Formula; Symmetry; Case; Method; Remark; Result
V3Si2O8; P21/c; -; r2SCAN; -; mean atomic volume 11 Å³/atom
Cu8Li3(012) surface; P-1; -; r2SCAN; -; surface energy σ 1.2 J m-2
Mo3Dy2O12; P-421m; -; HSE06; -; "D_calc 4.66 g/cm³; energy relative to competing phases -23 meV atom⁻¹"
Zr2TiO6; P42/mnm; Ga on Ti's site; r²SCAN, against HSE06's band edges; -; "donor level below the CBM 4.02 eV; acceptor ionization energy ΔE_A from the valence band edge 0.36 eV; depth ΔE of the deepest defect level from the closer of E_c and E_v 0.36 eV"
La2CaSb2(001) surface; I4/mmm; -; r2SCAN; on the La side of (001), with the saddle 0.15 eV below the gas; E_a(H2O(g) dissociative adsorption, r2SCAN) 0.00 eV
Eu4H9; I4/mmm; -; r2SCAN; -; heat of formation -0.6 eV per atom
HfCuNaSe3; Pnma; -; r2SCAN; -; "D_calc 6.24 g/cm³; energy relative to competing phases -20 meV atom⁻¹; E_coh per atom 4.38 eV per atom"
CdLi2GeO4; Pmn21; -; r2SCAN; -; energy cost of the most favourable interchange of two atoms of different species 0.66 eV
Pa15SbN16; Im-3m; -; PBEsol; -; "D_calc 13.31 g/cm³; energy relative to competing phases 161 meV atom⁻¹; total density of states (TDOS) at E_F 0.63 per eV per atom"
InNi6As; P4/mmm; -; r2SCAN; -; mean atomic volume 12 Å³/atom
AgPt7; Fm-3m; -; r2SCAN; -; mean atomic volume 15 Å³/atom
1T-TaSe2; P-3m1; (0001) surface; vdW-DF-cx; -; surface energy σ 0.2 J m-2
NbNi3; Pmmn; -; r2SCAN; -; bulk modulus 231 GPa
Ca7MgTi16O40; Fmm2; -; r²SCANh; -; "D_calc 3.51 g/cm³; energy relative to competing phases 43 meV atom⁻¹"
Ni9Hf2Mg; P4/mmm; -; r2SCAN; -; "D_calc 10.24 g/cm³; energy relative to competing phases 38 meV atom⁻¹; E_coh per atom 5.03 eV per atom; total density of states (TDOS) at E_F 0.39 per eV per atom"
Al2ZnTi(111) surface; P4/mmm; -; RPBE; -; "H adsorption energy (RPBE) -0.42 eV; RPBE E_ad(OH) -1.049 eV; E_ads(H) − E_ads(OH) (RPBE) 0.63 eV"
WTe7S16; R-3m; -; HSE06+D3; -; mean atomic volume 23 Å³/atom
NaLaNi; P-3m1; -; r2SCAN; -; magnetic moment 0.0 μB/atom
CdSr2As2; Cmc21; -; r2SCAN; -; "D_calc 5.01 g/cm³; energy relative to competing phases -77 meV atom⁻¹; E_coh per atom 3.23 eV per atom"
CaB12 (calcium dodecaboride); Fm-3m; (110) facet; r2SCAN; -; surface energy σ 2.2 J m-2
Al3O3N; R-3m; face: (0 1 2); r²SCAN+rVV10; -; E_surf of the energetically most favourable (012) termination 1.62 J m-2
NiCo5; P-62m; -; r2SCAN; -; heat of formation 0.0 eV per atom
AlZr2Si2(121) surface; Immm; -; r2SCAN; -; surface energy σ 1.4 J m-2
Pb2Pd7Ti; I4/mmm; -; r2SCAN; -; magnetic moment 0.0 μB/atom